Calculated properties

Hg3SSeTe (Imm2)
functional: DFT (r2SCAN)
formation energy from the elements: -0.19 eV atom⁻¹